{"formula": "gaseous RuOF2", "case": "name: difluorooxoruthenium", "xc": "ωB97M-V//ωB97X-D3(BJ)", "remark": "not checked against measurements; a ground state's spin is unsure", "adiabatic ionization potential [eV]": 10.87}
{"formula": "gaseous TiFCl", "case": "name: chlorofluorotitanium", "xc": "PBE0-D3(BJ)//ωB97X-D3(BJ)", "remark": "not checked against measurements; an electronic state is unsure", "adiabatic ionization potential [eV]": 7.95}